DFT results

At the r²SCAN with semicore states level, an O atom (bonded to 3 Ga and 1 Zn at 1.85 to 2.40 Å) in amorphous Ga-Zn oxide (Ga:Zn = 5:1) (defect-free, quenched sample 3) (remark: such values missed their lab check; a learned potential made the glass) shows a quadrupole coupling C_Q of ¹⁷O of 3.71 MHz.